Calculated properties

Crystal, Space group, System, Method, Lowest optical phonon at the zone centre (negative if imaginary) [cm⁻¹]
GeSe (germanium selenide), -, "two-dimensional crystal, +0.75% biaxial strain in its plane", PET-OMat-S (machine-learned potential), 68.49
Heusler TiAlRu2, Fm-3m, -, PET-MAD-S 1.6 (machine-learned potential), 205.8